Computed values

Mg₁₆SnTe₁₈ in P3
functional: r2SCAN+rVV10
formation enthalpy: -0.94 eV per atom